Simulation summary

H3PSe4 in Cm was studied in rev-vdW-DF2, where its calculated bandgap energy equals 1.5 eV.